compound, space group, method, computed band gap in the presence of spin-orbit coupling [eV]
URhGa5, "P4/mmm, #123", r²SCAN, 0.00
TlV2WO8, "C2/m, #12", r²SCAN+U, 0.00
Li2SrAg2Sb2, "R-3m, #166", HSE, 0.00
Co3Au2Ga8, "Cmmm, #65", r²SCAN, 0.00
Sc5HfNi6, "Immm, #71", r²SCAN, 0.00
BaIrZnIn, "R3m, #160", r²SCAN, 0.00
SrPt2ZnAl, "I-4m2, #119", r²SCAN, 0.00
Y8Ge3CTe4, "R-3m, #166", HSE, 0.00
La2AgBi, "P4/mmm, #123", r²SCAN+rVV10, 0.00
rock-salt YSb, Fm-3m, HSE, 0.00
V2InSn2, "Cmce, #64", r²SCAN, 0.00
La6Bi5Se, "C2/m, #12", r²SCAN+rVV10, 0.00
SrCaAuN, Cmcm, HSE, 0.09
Hf4AlC2Sb, P-6m2, r²SCAN, 0.00
Ta2WSe2S4, "P3m1, #156", r²SCAN+rVV10, 0.00
Sc2Rh4Ir2B, "I4/mmm, #139", r²SCAN, 0.00